1. Ca2VO4 (I4/mmm, #139), double counting: following, kelvin: 600: r2SCAN+DMFT at 600 K relative DMFT spectral weight of the magnetic ions at the poorer gap edge (taken as 0 for no gap or a gap set by a wide band) 0.00 %
2. BaSrHfNbO6 (F-43m, #216), double counting: following, kelvin: 600: r2SCAN+DMFT at 600 K relative DMFT spectral weight of the magnetic ions at the poorer gap edge (taken as 0 for no gap or a gap set by a wide band) 0.00 %
3. K2NiF4-type Sr2VO4, double counting: following, kelvin: 600: r2SCAN+DMFT at 600 K relative DMFT spectral weight of the magnetic ions at the poorer gap edge (taken as 0 for no gap or a gap set by a wide band) 0.00 %
4. Ti2FeSi2 (C2/m, #12), double counting: fixed, kelvin: 600: r2SCAN+DMFT at 600 K with a fixed double counting relative DMFT spectral weight of the magnetic ions at the poorer gap edge (taken as 0 for no gap or a gap set by a wide band) 0.00 %
5. FeSi-type manganese monosilicide, double counting: fixed, kelvin: 600: r2SCAN+DMFT at 600 K with a fixed double counting relative DMFT spectral weight of the magnetic ions at the poorer gap edge (taken as 0 for no gap or a gap set by a wide band) 0.00 %
6. FeIrO4 (I41md), double counting: following, kelvin: 600: PBEsol+DMFT at 600 K relative DMFT spectral weight of the magnetic ions at the poorer gap edge (taken as 0 for no gap or a gap set by a wide band) 0.00 %